Calculated properties

We ran r²SCAN+U on iron(II) titanate [Cc, No. 9] and found that its Fe 3d orbital occupancy per atom is 6.1, its band center ε_3d − E_VBM of occupied Fe states is -3.53 eV, its Ti 3d orbital occupancy per atom is 1.9, its band center ε_3d − E_VBM of occupied Ti states is -4.87 eV, its O 2p orbital occupancy per atom is 5.0 and its band center ε_2p − E_VBM of occupied O states is -4.29 eV.

We ran DFT (r2SCAN) on AgSiF5 [C2/c] and found that its Ag 4d orbital occupancy per atom is 10, its band center ε_4d − E_VBM of occupied Ag states is -0.35 eV, its Si 3p orbital occupancy per atom is 0.6, its band center ε_3p − E_VBM of occupied Si states is -6.93 eV, its F 2p orbital occupancy per atom is 5.6 and its band center ε_2p − E_VBM of occupied F states is -4.61 eV.

When iron diselenide [Pa-3, No. 205] is calculated with DFT (r2SCAN), the Fe 3d orbital occupancy per atom is 6.9, the band center ε_3d − E_VBM of occupied Fe states is -0.84 eV, the Se 4p orbital occupancy per atom is 4.3 and the band center ε_4p − E_VBM of occupied Se states is -3.91 eV.

We ran DFT (r2SCAN) on Ce3MnGaS7 [P63] and found that its Ce 5d orbital occupancy per atom is 1.7, its Ce 4f orbital occupancy per atom is 1.2, its band center ε_4f − E_VBM of occupied Ce states is -0.27 eV, its Mn 3d orbital occupancy per atom is 5.3, its band center ε_3d − E_VBM of occupied Mn states is -3.31 eV and its Ga 4s orbital occupancy per atom is 0.9.

We ran DFT (r2SCAN) on Ni5Ga2Sb [I4/mmm, No. 139] and found that its Ni 3d orbital occupancy per atom is 8.9, its occupied Ni 3d band center relative to the Fermi level is -2.05 eV, its Ga 4s orbital occupancy per atom is 1.1, its occupied Ga 4s band center relative to the Fermi level is -7.95 eV, its Ga 4p orbital occupancy per atom is 2.5 and its occupied Ga 4p band center relative to the Fermi level is -4.81 eV.

When YRhGe2 [Immm, No. 71] is calculated with DFT (r2SCAN), the Ge 4p orbital occupancy per atom is 2.8 and the occupied Ge 4p band center relative to the Fermi level is -3.20 eV.

We ran DFT (r2SCAN) on CaYMgZn [F-43m, No. 216] and found that its Y 4d orbital occupancy per atom is 2.7, its occupied Y 4d band center relative to the Fermi level is -1.22 eV, its Zn 3d orbital occupancy per atom is 10 and its occupied Zn 3d band center relative to the Fermi level is -6.92 eV.

We ran DFT (r2SCAN) on Ca6Rh2Ag [Immm, No. 71] and found that its Rh 4d orbital occupancy per atom is 9.0, its occupied Rh 4d band center relative to the Fermi level is -1.86 eV, its Ag 4d orbital occupancy per atom is 9.9 and its occupied Ag 4d band center relative to the Fermi level is -4.78 eV.

We ran DFT (r2SCAN) on Sc8IrGa3 [P63mc, No. 186] and found that its Ga 4p orbital occupancy per atom is 2.9 and its occupied Ga 4p band center relative to the Fermi level is -1.90 eV.

We ran r²SCAN+rVV10 on C14H15N3O4 [P-1] and found that its N 2p orbital occupancy per atom is 3.4 and its band center ε_2p − E_VBM of occupied N states is -5.34 eV.

When Ce2PS [I41/amd, No. 141] is calculated with DFT (r2SCAN), the Ce 5d orbital occupancy per atom is 2.0, the Ce 4f orbital occupancy per atom is 1.2, the occupied Ce 4f band center relative to the Fermi level is -0.52 eV, the P 3p orbital occupancy per atom is 3.8, the occupied P 3p band center relative to the Fermi level is -2.72 eV and the S 3p orbital occupancy per atom is 4.5.

We ran DFT (r2SCAN) on V3As2 [C2/m, No. 12] and found that its V 3d orbital occupancy per atom is 4.0, its occupied V 3d band center relative to the Fermi level is -1.91 eV, its As 4s orbital occupancy per atom is 1.6, its occupied As 4s band center relative to the Fermi level is -12.00 eV, its As 4p orbital occupancy per atom is 3.9 and its occupied As 4p band center relative to the Fermi level is -4.17 eV.

We ran r²SCAN+rVV10 on Ca3Au2Bi3 [Cmcm, No. 63] and found that its Au 5d orbital occupancy per atom is 9.8, its occupied Au 5d band center relative to the Fermi level is -4.84 eV, its Bi 6s orbital occupancy per atom is 1.9, its occupied Bi 6s band center relative to the Fermi level is -11.16 eV, its Bi 6p orbital occupancy per atom is 4.3 and its occupied Bi 6p band center relative to the Fermi level is -2.62 eV.

When MgNbPt6 [P4/mmm, No. 123] is calculated with DFT (r2SCAN), the Nb 4d orbital occupancy per atom is 4.0, the occupied Nb 4d band center relative to the Fermi level is -3.93 eV, the Pt 5d orbital occupancy per atom is 9.0 and the occupied Pt 5d band center relative to the Fermi level is -3.64 eV.

When Y2RhIrB2N2 [P-4m2] is calculated with DFT (r2SCAN), the B 2p orbital occupancy per atom is 2.2, the occupied B 2p band center relative to the Fermi level is -4.92 eV, the N 2p orbital occupancy per atom is 4.1 and the occupied N 2p band center relative to the Fermi level is -4.38 eV.

When Sn4SbTeSe2 [P2/m, No. 10] is calculated with r²SCAN+rVV10, the Sn 5s orbital occupancy per atom is 1.8, the occupied Sn 5s band center relative to the Fermi level is -6.24 eV, the Sn 5p orbital occupancy per atom is 2.0, the Sb 5s orbital occupancy per atom is 1.6, the occupied Sb 5s band center relative to the Fermi level is -9.12 eV and the Sb 5p orbital occupancy per atom is 3.5.

When Sr2Au3Ga4Si [P-4m2] is calculated with DFT (r2SCAN), the Si 3p orbital occupancy per atom is 2.9 and the occupied Si 3p band center relative to the Fermi level is -3.57 eV.

We ran DFT (r2SCAN) on Ti2NiRu [P4/mmm, No. 123] and found that its Ti 3d orbital occupancy per atom is 2.8, its occupied Ti 3d band center relative to the Fermi level is -2.52 eV, its Ni 3d orbital occupancy per atom is 8.8, its occupied Ni 3d band center relative to the Fermi level is -2.71 eV, its Ru 4d orbital occupancy per atom is 7.4 and its occupied Ru 4d band center relative to the Fermi level is -3.19 eV.

We ran r²SCAN+rVV10 on ZnIn2Te2S2 [P1] and found that its Zn 3d orbital occupancy per atom is 10, its band center ε_3d − E_VBM of occupied Zn states is -6.72 eV, its In 5s orbital occupancy per atom is 1.0, its band center ε_5s − E_VBM of occupied In states is -6.20 eV, its In 5p orbital occupancy per atom is 1.6 and its Te 5s orbital occupancy per atom is 1.8.

When Hf9InAl2 [P4/mmm, No. 123] is calculated with DFT (r2SCAN), the Hf 5d orbital occupancy per atom is 3.1, the occupied Hf 5d band center relative to the Fermi level is -1.70 eV, the In 5s orbital occupancy per atom is 1.0, the occupied In 5s band center relative to the Fermi level is -6.63 eV, the In 5p orbital occupancy per atom is 2.4 and the occupied In 5p band center relative to the Fermi level is -2.78 eV.

We ran r²SCAN+rVV10 on SrSnSe2 [Pmn21, No. 31] and found that its Sn 5s orbital occupancy per atom is 1.9, its band center ε_5s − E_VBM of occupied Sn states is -5.96 eV, its Sn 5p orbital occupancy per atom is 1.7, its Se 4p orbital occupancy per atom is 5.0 and its band center ε_4p − E_VBM of occupied Se states is -2.71 eV.

When EuBrCl2 [Pm, No. 6] is calculated with r²SCAN+rVV10, the Eu 5d orbital occupancy per atom is 1.6, the Eu 4f orbital occupancy per atom is 6.4, the occupied Eu 4f band center relative to the Fermi level is -0.98 eV, the Br 4p orbital occupancy per atom is 5.2, the occupied Br 4p band center relative to the Fermi level is -1.35 eV and the Cl 3p orbital occupancy per atom is 5.4.

We ran DFT (r2SCAN) on LaCeCu2O2Se2 [P4mm, No. 99] and found that its Ce 4f orbital occupancy per atom is 1.2, its band center ε_4f − E_VBM of occupied Ce states is -0.53 eV, its Cu 3d orbital occupancy per atom is 9.8, its band center ε_3d − E_VBM of occupied Cu states is -3.07 eV, its O 2p orbital occupancy per atom is 4.7 and its band center ε_2p − E_VBM of occupied O states is -4.71 eV.

We ran DFT (r2SCAN) on PtTi3Te6 [R-3, No. 148] and found that its Pt 5d orbital occupancy per atom is 9.1, its occupied Pt 5d band center relative to the Fermi level is -3.68 eV, its Ti 3d orbital occupancy per atom is 2.9, its occupied Ti 3d band center relative to the Fermi level is -2.33 eV, its Te 5s orbital occupancy per atom is 1.8 and its occupied Te 5s band center relative to the Fermi level is -11.84 eV.

When Y2HfN3 [P-3m1, No. 164] is calculated with DFT (r2SCAN), the Y 4d orbital occupancy per atom is 1.6, the occupied Y 4d band center relative to the Fermi level is -3.79 eV, the Hf 5d orbital occupancy per atom is 2.1, the occupied Hf 5d band center relative to the Fermi level is -4.55 eV, the N 2p orbital occupancy per atom is 4.2 and the occupied N 2p band center relative to the Fermi level is -4.22 eV.

When C10H10ClNO3 [P21] is calculated with r²SCAN+rVV10, the N 2p orbital occupancy per atom is 3.4, the band center ε_2p − E_VBM of occupied N states is -5.66 eV, the Cl 3p orbital occupancy per atom is 5.1 and the band center ε_3p − E_VBM of occupied Cl states is -3.35 eV.

When Ba2AgZn3Al4 [P-4m2] is calculated with DFT (r2SCAN), the Ba 5p orbital occupancy per atom is 6.0, the occupied Ba 5p band center relative to the Fermi level is -13.27 eV, the Ag 4d orbital occupancy per atom is 9.8, the occupied Ag 4d band center relative to the Fermi level is -5.33 eV, the Zn 3d orbital occupancy per atom is 10 and the occupied Zn 3d band center relative to the Fermi level is -7.30 eV.

When PdPtBi4 [P21/c] is calculated with r²SCAN+rVV10, the Bi 6p orbital occupancy per atom is 3.1 and the occupied Bi 6p band center relative to the Fermi level is -2.91 eV.

We ran DFT (r2SCAN) on V12IrSi3 [Pmmm, No. 47] and found that its V 3d orbital occupancy per atom is 4.0, its occupied V 3d band center relative to the Fermi level is -1.68 eV, its Ir 5d orbital occupancy per atom is 7.8, its occupied Ir 5d band center relative to the Fermi level is -4.11 eV, its Si 3p orbital occupancy per atom is 3.2 and its occupied Si 3p band center relative to the Fermi level is -3.65 eV.

We ran r²SCAN+U on AcCuIrO5 [P-1, No. 2] and found that its Ir 5d orbital occupancy per atom is 6.3, its band center ε_5d − E_VBM of occupied Ir states is -4.23 eV, its O 2p orbital occupancy per atom is 4.8 and its band center ε_2p − E_VBM of occupied O states is -3.64 eV.

When Sc6IrIn5 [Immm] is calculated with DFT (r2SCAN), the In 5p orbital occupancy per atom is 2.5 and the occupied In 5p band center relative to the Fermi level is -2.64 eV.

When Co3ZnIn2 [P4/mmm, No. 123] is calculated with DFT (r2SCAN), the In 5p orbital occupancy per atom is 2.5 and the occupied In 5p band center relative to the Fermi level is -4.07 eV.